Compound & Symmetry & Functional & Result \\
\hline
rhombohedral ordered Sn$_{0.5}$Ge$_{0.5}$As & R3m & r²SCAN+rVV10 & elastic shear modulus 22 GPa; elastic modulus 54 GPa \\
orthorhombic Ba$_{3}$Ag & Pnma & r2SCAN & formation energy -0.13 eV per atom \\
hexagonal Pr$_{3}$HfAs$_{2}$F$_{7}$ & P6$_{3}$/mmc & a learned potential, harmonic, on a structure that the potential relaxed and DFT didn't & lowest Γ-point optical phonon frequency from a machine-learned potential (negative if imaginary) 25 cm⁻¹; highest Γ-point phonon frequency without LO-TO splitting (machine-learning potential) 473 cm⁻¹; phonon ω$_{min}$ over cell-doubling q (ML potential, < 0 if imaginary) -29 cm⁻¹; frequency of the most unstable phonon mode with a machine-learned interatomic potential (negative, or 0 if all modes are stable) -29 cm⁻¹; MLIP maximum phonon frequency 481 cm⁻¹ \\
tetragonal CsBa$_{2}$SiO$_{4}$F & I4/mcm & HSE06 & theoretical VBM–CBM gap 5.95 eV \\